Computed values

Within DFT (PBE), Ga3Al2PAs4 [R3m, rhombohedral] (+2% strain applied along the [0001] axis) is found to have a total energy per atom referenced to zero strain of 3.489 meV/atom and a longitudinal stress in uniaxial tension (+) or compression (−) of 2.479 GPa.